crystal; symmetry; case; theory; enthalpy with the Fd3̄m phase taken as zero [meV atom⁻¹]
PbSnO3; Pnma; at 6 GPa; PBEsol; -152.8